Calculated properties

| formula | symmetry | system | theory | result |
|---|---|---|---|---|
| FeCo2BSn | P4/mmm | - | PET-OMat-S (machine-learned potential) | enthalpy of formation -0.08 eV per atom |
| Mn2Cd2AsPI2 | #156 | 1:1 superlattice | GGA-PBE | density of states within about 0.4 eV of the Fermi energy 0.426 states/eV per atom; degree of spin polarisation around EF -9.16 %; largest local spin magnetic moment μ_spin 3.942 μ_B |
| LaScTaNbO8 | #82 | 1:1 superlattice | GGA-PBEsol | average electron effective mass 3.10 m_e |
| Mg2Zn2S3Se | #8 | 2:2 superlattice | MACE-MPA-0+D3(BJ) (machine-learned potential) | cell volume per atom 21.7 A^3/atom |